## trinickel silicide (space group Pm-3m), one added atom of silicon, having replaced one Ni by kick-out, that Ni pushed off its site
PBEsol + dilute-defect thermodynamics results
remark: not checked against measurements; may not be converged with the cell's size
effective formation energy at low temperature (stoichiometric crystal): 4.52 eV